First-principles data

| crystal | system | functional | remark | result |
|---|---|---|---|---|
| hydroxylated monoclinic HfO2(-111), with 2.3 terminal OH, 2.3 bridging OH and 2.3 H2O per nm² | surface O atom (bonded to 3 Hf, and to Mo of the adsorbate; 1.3 Å below the adsorbate-free surface's top heavy atom) beside intact adsorbed MoO2Cl2, coverage 0.76 per nm² | r2SCAN ΔSCF on r2SCAN+rVV10 geometries | its lab check passed, but had no case like this; a bond of the surface opens | O 1s binding energy (referenced to the vacuum level of the adsorbate-free surface, calibrated to one measured line) 535.57 eV; ΔE_B(O 1s) relative to the substrate line 0.83 eV; initial-state contribution to the O 1s core-level shift relative to the substrate peak 0.98 eV; final-state (screening) contribution to the O 1s binding energy shift from the substrate line -0.15 eV |
| α-cristobalite SiO2(101) with 4.9 single silanols per nm² | O atom (in C2H6ClO3Si; bonded to O and C; accepting an H bond from O) of the adsorbed product of the step O-SiMe2Cl* + O3 → O-SiMeCl(OOOMe)* (earlier: SiMe2Cl2 binds at O-H and loses Cl as HCl), coverage 0.61 per nm² | PBEsol ΔSCF on r2SCAN+rVV10 geometries | its lab check passed, but had no case like this; the product may have lower forms; less sure, as electrons probably drifted into a level that the hole pulls down | O 1s binding energy (referenced to the vacuum level of the adsorbate-free surface, calibrated to one measured line) 540.05 eV; ΔE_B(O 1s) relative to the substrate line 2.11 eV |